Calculated properties

Calculations on In6AlAs4Sb3 (space group Imm2, #44) (ε_biax = +1% in the (001) plane) with LDA yield a maximum distance from In to its first-shell neighbors of 2.771 Å and an εzz (z normal to the (001) plane) of -1.155 %.
Calculations on beta-InGaO3 (ε_biax = +0.8% in the (001) plane) with GGA-PBEsol yield a maximum distance from In to its first-shell neighbors of 2.260 Å and an εzz (z normal to the (001) plane) of -0.544 %.
With GGA-PBEsol, we obtain for La11Ni4In9 (space group Cmmm, #65) a maximum distance from In to its first-shell neighbors of 3.781 Å.
Calculations on In7P3Sb4 (space group Imm2, #44) (-0.5% strain applied along the [100] axis) with GGA-PBE yield a maximum distance from In to its first-shell neighbors of 2.832 Å and a mean transverse normal strain of 0.152 %.
Calculations on InAlGa2N3P (space group Pm, #6) (ε_biax = -2% in the (001) plane) with r²SCAN yield a maximum distance from In to its first-shell neighbors of 2.383 Å and an εzz (z normal to the (001) plane) of 1.557 %.
Calculations on InS (space group C2/m, #12) (ε_biax = +1% in the (001) plane) with PBE+D3(BJ) yield a maximum distance from In to its first-shell neighbors of 2.794 Å and an εzz (z normal to the (001) plane) of -2.021 %.
With GGA-PBE, we obtain for Ca2In2O5 (space group Ima2, #46) a maximum distance from In to its first-shell neighbors of 2.279 Å.
With LDA, we obtain for In2Si2O7 (space group C2/m, #12) (ε_biax = -3% in the (100) plane) a maximum distance from In to its first-shell neighbors of 2.206 Å and an εzz (z normal to the (100) plane) of 2.774 %.
With GGA-PBE, we obtain for Sc2AlIn3N6 (space group P1) a maximum distance from In to its first-shell neighbors of 2.221 Å.
With GGA-PBEsol, we obtain for In2SbCl (space group Pmn2_1, #31) (+2% strain applied along the [010] axis) a maximum distance from In to its first-shell neighbors of 3.227 Å and a mean transverse normal strain of -0.500 %.
With GGA-PBE, we obtain for In3AuSn (space group Cm, #8) (-2% strain applied along the [010] axis) a maximum distance from In to its first-shell neighbors of 3.215 Å and a mean transverse normal strain of 0.892 %.
Calculations on InB7N8 (space group Cmm2, #35) with rev-vdW-DF2 yield a maximum distance from In to its first-shell neighbors of 1.890 Å.
Calculations on YIn2Ga9N12 (space group P1, #1) (ε_biax = -1.5% in the (010) plane) with GGA-PBE yield a maximum distance from In to its first-shell neighbors of 2.183 Å and an εzz (z normal to the (010) plane) of 1.143 %.
With GGA-PBE, we obtain for ScIn2AlO6 (space group Cm, #8) (-0.5% strain applied along the [100] axis) a maximum distance from In to its first-shell neighbors of 2.310 Å and a mean transverse normal strain of 0.139 %.
With GGA-PBE, we obtain for InCu7O4 (space group C2/m, #12) (-0.5% strain applied along the [001] axis) a maximum distance from In to its first-shell neighbors of 2.536 Å and a mean transverse normal strain of 0.243 %.
Calculations on In4PAs2Sb (space group Pmm2) (-1.2% biaxial strain in the (001) plane) with GGA-PBEsol yield a maximum distance from In to its first-shell neighbors of 2.790 Å and an εzz (z normal to the (001) plane) of 1.328 %.